1. alpha-cristobalite SiO₂ (101) surface carrying 4.9 × 10¹⁴ single silanols/cm², band of the bend of CH bonded to two C (mixed with the rock of CH3 bonded to O; the 2nd highest in wavenumber of 7 such; 2 modes per cell) at the reacting site after the step O-H* + SiPh(OMe)3 → O-SiPh(OMe)2* + MeOH, 1.6 nm² cell: DFT-PBEsol (remark: not checked against measurements; the product may have lower forms; rough, from few k-points) sum of the two in-plane components of the infrared intensity per cell 46 km/mol
2. Si(001)-2×1 with all other surface sites capped by H, band of the umbrella of CH3 bonded to Si (one mode per cell) at the reacting site after the step SiH3CH3(g) → SiH2CH3* + H* (at the two atoms of one dimer (bare Ge and bare Ge)), 2.4 nm² cell: rev-vdW-DF2 (remark: not checked against measurements; the product may have lower forms) surface-normal component of the infrared intensity per cell 0.0 km/mol